Calculated properties

Compound  Space group  Case  Functional  Result
AsSe3Y4  Cmmm, orthorhombic  neutral Se_i center, supercell size: 32 atoms, reference: pure elements  PBEsol  E_form 1.97 eV
TiTa2Se4  C2/m  (010) surface, 8.5 Å film  HSE06  max. atomic spin moment ms 1.460 Bohr magnetons
TaCu3 intermetallic  P4/mmm, tetragonal  Ag_Cu center (13-fold site), 1 of 24 replaced  AM05  electronic density of states near the Fermi level (within about 0.4 eV) 0.604 states/eV per atom
Fe5Pt2Pd2Ni  P4mm  (110) surface, 7.5 Å film  r2SCAN  magnetic moment 1.81 μ_B/atom